| crystal | space group | case | functional | result |
|---|---|---|---|---|
| BeZnTe2 | - | (010) film, about 8 Å thick ({11-20} on the underlying hexagonal axes) | DFT (PBEsol) | IP 5.4 eV |
| HfPd5In4 | P4/mmm | (101) surface, 9.7 Å film | r2SCAN+D3(BJ)-ATM+SOC | density of states within about 0.2 eV of the Fermi energy 0.498 states/eV per atom |